AlNbO4 (I-4m2), started as I-4m2 by AM05 -> ε∞ (isotropic average) 4.975, static refractive index n(0) averaged over directions 2.230, optical birefringence (extraordinary minus ordinary) -0.022